Computed values

crystal, space group, method, result
NaCeTe2, R-3m, r2SCAN+rVV10, electron density of states mass 22 m_e; effective density of conduction states at 300 K 2.7e+21 per cm³; distance to the next conduction band of its spin 0.00 eV; hole density of states mass 29 m_e; effective density of valence states at 300 K 3.9e+21 per cm³; distance to the next valence band of its spin 0.80 eV
LaMn2CmO6, "Pmc2_1, No. 26", r2SCAN+U, electron density of states mass 1.1 m_e; effective density of conduction states at 300 K 2.7e+19 per cm³; distance to the next conduction band of its spin 1.16 eV; distance to the conduction bottom of the other spin 2.15 eV; hole mass 2.4 m_e; hole density of states mass 2.7 m_e